Simulation summary

At the r²SCAN+rVV10 level, hexagonal Rb6HgSe4 (space group P63mc) shows a largest coupling of a longitudinal thickness vibration of 10.6 %, a largest longitudinal piezoelectric strain coefficient of 42.5 pC/N, a largest longitudinal piezoelectric stress coefficient of 0.41 C/m², a largest transverse coefficient e31,f of a clamped film of 0.45 C/m², a largest longitudinal piezoelectric voltage coefficient of 466.2 mV m/N and a largest harvesting figure e31,f²/ε of 2.7 GPa.
According to DFT (r2SCAN), Sc2Se3 (space group Immm) has a net moment of 0.0 μB per atom.
Experiment gives CsSnCl3 (monoclinic, P21/c) a density of 3.45 g/cm³ (single crystal, directly measured density). At the r²SCAN+rVV10 level, cubic CsSnCl3 (space group Pm-3m) shows a density of 3.53 g/cm³, an energy above competing phases of 27 meV/atom and a cohesive energy of 3.33 eV/atom.
According to DFT (r2SCAN), InTe2 (space group P-3m1) has a share of sunlight that a flat surface absorbs of 40 %, a plasmonic quality −ε1/ε2 at 250 nm of 0.30, a reflectance at 250 nm of 43 %, a transmittance of daylight through a film 10 nm thick of 16 % and a contrast of the reflectance between polarisations at 250 nm of 8 points.
According to r²SCAN+rVV10, rhombohedral CuTiS2 (space group R3m) has a net moment of 0.0 μB per atom.
In the lab, InF3 (R-3c) shows a band gap of 8.2 eV. At the DFT (r2SCAN) level, rhombohedral InF3 (space group R-3c) shows a calculated least direct gap of 5.18 eV.
According to DFT (r2SCAN), trigonal Ga8Zr2N9 (space group P3m1) has a net moment of 0.0 μB per atom.
Experimentally, BeO (P63mc) has a static permittivity of 6.8 (ceramic). According to DFT (r2SCAN), bromellite (BeO) has a static permittivity of 7.